the MnNbP2(10-10) surface in P-3m1 (11.5 Å thick layer) was studied in PBE, where its density of states within about 0.2 eV of the Fermi level equals 0.603 states/eV per atom, its spin polarisation near the Fermi level equals -19.41 % and its largest spin moment on one atom equals 2.872 μB. Ti5NbC3N3 in Cm was studied in PET-OMat-S (machine-learned potential), where its shear modulus (Hill average) equals 163.9 GPa, its Young's modulus (Hill average) equals 405.6 GPa and its Poisson's ratio (Hill average) equals 0.237. Within LDA, the (110) surface of VPtSi in F-43m (8.1 Å film) is found to have a work function of 4.52 eV. PtInGa in F-43m was studied in PBEsol, where its density of states within about 0.2 eV of the Fermi level equals 0.386 states/eV per atom and its mean Fermi velocity equals 10.73 10⁵ m/s. Within PET-OMAD-S (machine-learned potential), Pd2Pt2Cd8MgZn3 in Fmm2 is found to have a shear modulus (Hill average) of 40.27 GPa, a Young's modulus (Hill average) of 106.9 GPa, a highest zone-centre vibration of the computed cell of 268.6 cm⁻¹ and an energy of mixing from PdPtCd4Zn2 and PdPtCd4Mg2 in the Pmm2 structure of -4.899 meV/atom. Within LDA, I at the Se position in YSe in I4/mmm (doped at 1 in 16, biaxially strained by -2.4% in the (001) plane) (remark: doubtful: it includes the strain energy of another functional's geometry) is found to have a substitution energy of 2.46 eV. Within LDA, As at the Si position in C3Si in P3m1 (site fraction 1/9) (remark: doubtful: it includes the strain energy of another functional's geometry) is found to have a substitution energy of 3.69 eV. AuBi2 in Fm-3m was studied in PBE, where its mean Fermi velocity equals 12.63 10⁵ m/s. Within GW (G0W0@PBE), Li2TaNbO6 in R3 is found to have a theoretical band gap of 5.05 eV. SnSiO4 in Pmn21 was studied in HSE06@PBE, where its theoretical band gap equals 3.52 eV. Mn at the Fe position in LaFeSi in P4/nmm (site fraction 1/8) was studied in PBE, where its lattice constant a equals 4.085 Å, its lattice constant c equals 7.285 Å, its mean distance from the doped site to its 4 nearest neighbours equals 2.405 Å and its change in volume per atom equals 0.643 %. PdNiSi2 in Pmn21 was studied in PBE, where its theoretical band gap equals 0.00 eV. NbMoS2Se2 in P-6m2 was studied in PBE+D3(BJ), where its lattice constant a equals 3.278 Å and its lattice constant c equals 12.36 Å. Cd4MgZnSe2Te4 in P3m1 was studied in PBEsol, where its density equals 5.477 g/cm³, its mean distance to the nearest neighbour equals 2.670 Å, its lattice constant a equals 4.421 Å, its lattice constant c equals 21.63 Å, its mean distance from Zn to its 4 nearest neighbours equals 2.660 Å and its mean distance from Mg to its 4 nearest neighbours equals 2.623 Å. A neutral H interstitial defect in Se in P3121 (27-atom supercell, referenced to the pure elements) was studied in PET-MAD-S 1.6+D3(BJ) (machine-learned potential) (remark: doubtful: it relaxed to a cell whose proportions differ from the given one's by over 8%), where its defect formation energy equals 0.89 eV. A neutral In vacancy in Sc2InAlO6 in R3 (40-atom cell, from the pure elements) was studied in r2SCAN, where its defect formation energy equals 8.13 eV. the Rb4HCl3(110) surface in P4/mmm (6.5 Å thick layer) was studied in PBE+D3(BJ) (remark: doubtful: it includes the strain energy of another functional's geometry), where its surface energy equals 0.18 J/m². A neutral H interstitial in SnSTe in P3m1 (24-atom cell) was studied in PBE+D3(BJ), where its density of states within about 0.4 eV of the Fermi level equals 0.429 states/eV per atom. Within PBE, SnGe6Si in P3m1 is found to have a density of states within about 0.4 eV of the Fermi level of 0.080 states/eV per atom. Within WC, the (0001) surface of AuCu3O2 in R-3m (8.7 Å film) is found to have an electron affinity of 5.21 eV. CoNiSi2 in Pmc21 was studied in r2SCAN (remark: doubtful: it includes the strain energy of another functional's geometry), where its energy of formation equals -0.45 eV per atom. Within PBE+D3(BJ), a freestanding sheet of SnGeSe4 in P2/m (layer count 2) (remark: doubtful) is found to have a density of states within about 0.2 eV of the Fermi level of 0.105 states/eV per atom. The (010) surface of Pt2GeSi in Pmc21 (18.0 Å film) was studied in PET-MAD-S 1.6 (machine-learned potential), where its surface energy equals 1.78 J/m². the Ti2HgSn(110) surface in Pmmm (4.8 Å thick layer) was studied in r2SCAN (remark: doubtful: it includes the strain energy of another functional's geometry), where its surface energy equals 1.10 J/m².